Calculated properties

HSE run on 4H-silicon carbide, vanadium-for-silicon substitution, site 2a at 0 0 0 finished: free-to-bound emission linewidth at 300 K (hole capture in charge state -1) = 0.43 eV
HSE run on barium hexachloroplatinate [C2/c, No. 15], sodium-for-barium substitution (Na_{Ba}) (remark: further charges may be stable) finished: (0/-) acceptor level above the valence band = 0.66 eV, (0/-) acceptor level below the conduction band = 2.44 eV
r2SCAN+rVV10 run on Ca2SnSe3(10-12) [P-3m1, No. 164], top layer Ca2SnSe3, then Ca2SnSe3, from the bulk band edges finished: ionization energy = 4.04 eV
r2SCAN with HSE06 band edges run on inverse spinel zinc orthostannate [P4122, No. 91], zinc interstitial (Zn_{i}), in the growth that favours it most (remark: further charges may be stable) finished: formation energy E_f of the defect with charge +2 for a Fermi level at the top of the valence band = -3.26 eV, formation energy E_f of the defect with charge +1 for a Fermi level at the top of the valence band = -0.11 eV, formation energy E_f of the defect with charge 0 for a Fermi level at the top of the valence band = 3.12 eV